Calculated properties

r2SCAN meta-GGA gives Co substituting for Ag (4-fold site) in Ag3PO4 (P-1) (1 in 12) (remark: doubtful: the moment doesn't fit the electron count, so bands are partly filled on this k-mesh) a net spin moment of the cell of 2.582 μB and a largest spin moment on one atom of 2.384 μB.
r2SCAN meta-GGA gives a neutral native Mo interstitial in Fr2MoOCl5 (I4mm) (36 atoms/cell) a net spin moment of the cell of 5.975 μB.
GGA-PBEsol gives Re substituting for Fe (next to 8 Fe) in Fe3Al (Fm-3m) (1 in 24) (remark: doubtful) a net spin moment of the cell of 37.82 μB.
GGA-PBEsol predicts that Hg replacing Tl (site 1 of 4) in Tl4SiS4 (Cc) (sublattice concentration 1/16) (remark: doubtful) has a net spin moment of the cell of 0.259 μB and a largest spin moment on one atom of 0.051 μB.
GGA-PBEsol predicts that Fe replacing Mn in B2 MnPd (Pm-3m) (sublattice concentration 1/16) (remark: doubtful) has a net spin moment of the cell of 0.910 μB.
r2SCAN meta-GGA gives Mg replacing In in indium gallium zinc oxide (Cmcm) (sublattice concentration 1/4) (remark: doubtful) a net spin moment of the cell of 0.289 μB and a largest spin moment on one atom of 0.173 μB.
r2SCAN meta-GGA gives neutral antisite Cd on the Sn sublattice in Cd3ZnSn2O8 (Imm2) (28 atoms/cell) a net spin moment of the cell of 2 μB and a largest spin moment on one atom of 0.374 μB.
mBEEF gives Lu substituting for Ba (site 1 of 2) in BaTiO3 (C2221) (1 in 6) a net spin moment of the cell of 0.936 μB and a largest spin moment on one atom of 0.235 μB.
r2SCAN meta-GGA predicts that a neutral vanadium vacancy in Ca2VO3 (Immm) (36 atoms/cell) has a net spin moment of the cell of 1 μB and a largest spin moment on one atom of 2.344 μB.
r²SCAN+D4 predicts that a neutral In vacancy in MgInGaO4 (Imma) (28 atoms/cell) has a net spin moment of the cell of 3 μB and a largest spin moment on one atom of 0.652 μB.
AK13 predicts that C replacing O (next to 3 Al) in magnesium aluminium oxide (Cmcm) (doped with 6.25% carbon) has a net spin moment of the cell of 1.998 μB and a largest spin moment on one atom of 0.802 μB.
r²SCAN+rVV10 gives Ta replacing Y in orthorhombic lanthanum yttriate (sublattice concentration 1/8) a net spin moment of the cell of 2 μB and a largest spin moment on one atom of 0.768 μB.